Calculations on BeCH4Br2 (Aem2, orthorhombic) with BSE on r2SCAN yield a beryllium K-edge XANES linear dichroic signal of 10.700 Mb and a BSE core-exciton binding energy of the first Be K-edge peak of 3.2 eV.